Calculated properties

Crystal  Symmetry  Functional  Remark  top zone-centre optical mode [cm-1]
monoclinic Sc2Pd2Ge  C2/c  PBEsol  without LO-TO splitting  242
tetragonal Hf2RuZn  P4/mmm  PBEsol  without LO-TO splitting  178
tetragonal Mg3HfNi4  P4/mmm  PBEsol  without LO-TO splitting  339
orthorhombic Ag7Zn2Ga2  Imm2  PET-OMAD-S (machine-learned potential)  doubtful: it relaxed to a cell whose proportions differ from the given one's by over 8%; without LO-TO splitting  191